| crystal | space group | case | functional | remark | surface energy σ [J/m^2] |
|---|---|---|---|---|---|
| tetragonal NiCuAl (110) surface | I4mm | 10.3 Å film | DFT (LDA) | doubtful: it includes the strain energy of another functional's geometry | 1.99 |